Simulation summary

r2SCAN run on orthorhombic ScRuIrGa (space group Pmmm, no. 47) finished: compression modulus = 198 GPa
r2SCAN run on Sr3Hf2ZrAs6 (space group C2/m) finished: second-order elastic constant C11 = 136 GPa, second-order elastic constant C12 = 35.6 GPa, second-order elastic constant C13 = 46.7 GPa, second-order elastic constant C22 = 136 GPa, second-order elastic constant C23 = 47.0 GPa, second-order elastic constant C33 = 133 GPa
r2SCAN run on cubic Sc₁₂Co₆Sn (space group Im3̄, no. 204) finished: net magnetization = 0.0 μ_B/atom
r2SCAN run on tetragonal La₂ScSnC (space group P4/mmm, no. 123) finished: zz component of the La electric-field-gradient tensor in its principal axis system = -29.6 ×10²¹ V/m², EFG asymmetry parameter η at the La site = 0.00, La NQCC (absolute value) = 148 MHz, maximum lanthanum nuclear quadrupole resonance (NQR) frequency = 31.6 MHz, zz component of the Sc electric-field-gradient tensor in its principal axis system = -13.6 ×10²¹ V/m², EFG asymmetry parameter η at the Sc site = 0.00